Crystal, Symmetry, Case, Theory, Remark, Calculated energy gap [eV]
KLi2As, R-3m, "(11-20) surface, 11.0 Å film", GGA-PBEsol, -, 0.45
Ba3AsPS8, P3m1, -, GGA-PBEsol, -, 1.00
BaCu2Ga5, C2/m, -, MGGAC, -, 0.00
rhombohedral Ga3B2P3Sb2 (11-20) surface, No. 160, d_slab = 5.6 Å, HSE, -, 0.72
IrRhZn4Si2, -, "(11-20)-cut slab, thickness ~8 Å, Pt replacing the outermost Ir atoms", HISS, -, 0.00
rhombohedral BaPd2Ga (11-20) surface, No. 166, d_slab = 8.8 Å, optPBE-vdW, -, 0.00
YScAuAg, P4mm, "(110) surface, 7.3 Å film", GGA-PBEsol, -, 0.00
orthorhombic V2Rh3, No. 71, -, vdW-DF3-opt2, -, 0.00
HfTa2MoC3, R3m, "(11-20) surface, 4.7 Å film", r2SCAN+SOC, -, 0.00
tetragonal Hf3Te, No. 82, -, HSE, -, 0.00
BaSrSH2, C2/m, -, DFT-LDA, -, 1.61
tetragonal Cs3PtO4 (100) surface, No. 139, d_slab = 16.8 Å, HSE, -, 0.00
La2InGa, Fm-3m, "(110) surface, 10.8 Å film", HSE12, -, 0.00
hexagonal Ba5Ca (10-10) surface, No. 189, d_slab = 6.4 Å, GGA-PBEsol, -, 0.00
orthorhombic HfCrSi (010) surface, No. 62, d_slab = 5.1 Å, r2SCAN+rVV10, -, 0.00
tetragonal SrCaB4C4, No. 97, -, GW (G0W0 from HSE06), -, 1.21
orthorhombic Sc2BiSbO8 (010) surface, No. 65, d_slab = 6.9 Å, HISS, -, 3.53
tetragonal Sr2MnO3F (100) surface, No. 129, d_slab = 9.5 Å, optB88-vdW, not the ground state, 0.00
rhombohedral PtNi2Sn4 (0001) surface, No. 166, d_slab = 8.9 Å, HSE, -, 0.00
tetragonal Na2H4BO4Cl, No. 129, -, evGW0@r2SCAN, -, 8.41
rhombohedral TlTaF6 (11-20) surface, No. 166, d_slab = 3.9 Å, r²SCAN, -, 5.80
orthorhombic SrPd2Sb (100) surface, No. 62, d_slab = 11.6 Å, GGA-PBEsol, -, 0.00
monoclinic La3CuO6 (110) surface, No. 10, d_slab = 6.3 Å, r²SCAN, -, 1.28
monoclinic Pb3Sn2S5 (100) surface, No. 12, d_slab = 10.6 Å, HSE, -, 0.68